Calculated properties

Within r2SCAN meta-GGA, RuW2O6 [P42/mnm] is found to have a bulk elastic modulus of 291 GPa. alpha-VTeO4 [P21/c] was studied in r²SCAN+D4, where its bulk elastic modulus equals 44 GPa. CoN2Sr2 [I4/mmm] was studied in r2SCAN meta-GGA, where its bulk elastic modulus equals 76 GPa. Within r2SCAN meta-GGA, Ac3AlN [Pm-3m] is found to have a bulk elastic modulus of 60 GPa. Al5Ru8Ta3 [P4/mmm] was studied in r2SCAN meta-GGA, where its bulk elastic modulus equals 248 GPa. Within r2SCAN meta-GGA, N3Ta2Ti [P6_3/mmc] is found to have a bulk elastic modulus of 330 GPa. Within r2SCAN meta-GGA, O4Ti2Y [Cmcm] is found to have a bulk elastic modulus of 195 GPa. Hf3Zn3N [Fd-3m] was studied in r²SCAN+rVV10, where its bulk elastic modulus equals 155 GPa. Within r²SCAN+rVV10, As10K6Ni3Ta3Zn4 [P-4m2] is found to have a bulk elastic modulus of 40 GPa. Within r2SCAN meta-GGA, NaTe2 [I4/mcm] is found to have a bulk elastic modulus of 27 GPa. Y2BiO2 [I4/mmm] was studied in r²SCAN+rVV10, where its bulk elastic modulus equals 79 GPa. Within r²SCAN+rVV10, WC-type TeZr is found to have a bulk elastic modulus of 104 GPa. Within r2SCAN meta-GGA, Ca2PbSnSi2O10 [P21/m] is found to have a bulk elastic modulus of 123 GPa. BaKMoO6Sc [P6_3mc] was studied in r2SCAN meta-GGA, where its bulk elastic modulus equals 101 GPa. Within r²SCAN+rVV10, Co3Ta2Te10 [C2/m] is found to have a bulk elastic modulus of 38 GPa. Ca7Cu8NiO16 [Pmm2] was studied in r²SCAN+U, where its bulk elastic modulus equals 127 GPa.